DFT results

## elemental silicon (Si), Ti at an interstitial site, charge +1, spin 3/2, about Td symmetry, nucleus: Si with 4 Si at 2.33 to 2.36 Å, 4.8 Å from the atom with the most spin, mean of 4 alike
PBEsol on HSE06 geometries results
net spin on the atom (in its Voronoi cell): 0.017 electrons